DFT results

a-InGaZnO4 with 6.9 surface OH sites per nm², band of the bend of OH bonded to Hf and In (the higher in wavenumber of 2 such; one mode per cell) at the reacting site before the step O-H* + O-HfCl3* → (O)2HfCl2* + HCl (earlier: HfCl4 binds at O-H and loses Cl as HCl), computational cell 1.2 nm² in area; r²SCAN+rVV10 (remark: such values missed their lab check in r2SCAN+rVV10; one small patch, and a learned potential made the glass); harmonic wavenumber: 1147 cm-1; harmonic wavenumber with D in place of H: 831 cm-1
wurtzite AlN (P63mc), B on Al's site next to Y on Al's site, charge +1, Cs symmetry, local vibrational mode: the 2nd highest of 2; RPBE at r²SCAN's lattice; harmonic wavenumber: 974 cm-1
hydroxylated (0001) surface of α-Al2O3 at a bridging OH coverage of 15.3 nm⁻², band of the O-H stretch of hydrogen-bonded OH bonded to two Al (the lower in wavenumber of 2 such; one mode per cell) at the reacting site after the step O-H* + (O)2MoF4* → (O)3MoF3* + HF (earlier: MoF6 binds at O-H and loses F as HF, then the grafted group loses F as HF to another O-H), computational cell 1.4 nm² in area; rev-vdW-DF2 (remark: such values missed their lab check in r2SCAN+rVV10; the product may have lower forms); harmonic wavenumber: 3415 cm-1
SiO2(101) (α-cristobalite, 4.9 single silanols/nm²), band of the umbrella of CH3 bonded to Si (3 modes per cell) at the reacting site before the step O-SiMe3* + Sn(NMe2)4 → O-Sn(NMe2)3* + SiMe3(NMe2) (earlier: SiMe3(NMe2) binds at O-H and loses NMe2 as HNMe2), computational cell 1.6 nm² in area; GGA-PBEsol (remark: such values missed their lab check in r2SCAN+rVV10); harmonic wavenumber (intensity-weighted mean): 1216 cm-1
gallium arsenide (GaAs), As(Ga)-B(Ga) associate, charge +1, Cs symmetry, local vibrational mode: the 3rd highest of 3; RPBE at r²SCAN's lattice; harmonic wavenumber (64-site cell, one k-point): 514 cm-1
2H-tungsten diselenide, Re(W)-H(i) associate, 2H polytype, at the measured lattice, charge +1, C2v symmetry, local vibrational mode: the 3rd highest of 3; RPBE; harmonic wavenumber (72-site cell, one k-point): 790 cm-1
4H-silicon carbide (P6_3mc, #186), S(C)-C(i) associate, 4H polytype, charge +1, C1 symmetry, local vibrational mode: the 2nd highest of 2 found about its light atoms, mainly a stretch of Si-C; r²SCAN (remark: may lie within the host's longitudinal optical band); harmonic wavenumber: 978 cm-1; harmonic wavenumber (¹³C in place of ¹²C at the defect's C): 969 cm-1
germanium (Ge), N(Ge)-F(i) associate, at the measured lattice, charge 0, C1 but nearly Cs symmetry, local vibrational mode: the highest of 4, mainly a stretch of Ge-F; r²SCAN (remark: the structure may be metastable in r2SCAN); harmonic wavenumber: 622 cm-1; harmonic wavenumber (64-site cell, one k-point): 623 cm-1; harmonic wavenumber (¹⁵N in place of ¹⁴N at the defect's N): 620 cm-1
clean Ir(111), band of the skeletal bend at Ti bonded to three Ir and three N (one mode per cell) at the reacting site after the step Ti(NMe2)4 → Ti(NMe2)3* + NMe2*, computational cell 1.0 nm² in area; r²SCAN+rVV10 (remark: such values missed their lab check in r2SCAN+rVV10; the product may have lower forms); harmonic wavenumber: 329 cm-1; harmonic wavenumber with D in place of H: 297 cm-1
clean Mo(110), band of the antisymmetric deformation of CH3 bonded to N (2 modes per cell) at the reacting site after the step NMe2* → MeN=CH2* + H* (earlier: NMe2 is adsorbed alone), computational cell 1.1 nm² in area; GGA-PBEsol (remark: such values missed their lab check in r2SCAN+rVV10; the product may have lower forms); harmonic wavenumber (intensity-weighted mean): 1400 cm-1
otherwise Cl-terminated Si(001)-2×1, band of the bend of SiH bonded to two Cl and Si (the lower in wavenumber of 2 such; one mode per cell) at the reacting site after the step SiHCl3(g) → SiHCl2* + Cl* (at the two atoms of one dimer (bare Si and bare Si)), computational cell 2.4 nm² in area; r²SCAN+rVV10 (remark: the product may have lower forms); harmonic wavenumber: 755 cm-1
clean Co(0001), band of the Mo-O stretch of O bonded to Co and Mo (one mode per cell) at the reacting site after the step MoO2Cl2 → MoO2Cl* + Cl*, computational cell 0.8 nm² in area; GGA-PBEsol (remark: such values missed their lab check in r2SCAN+rVV10; the product may have lower forms); harmonic wavenumber: 782 cm-1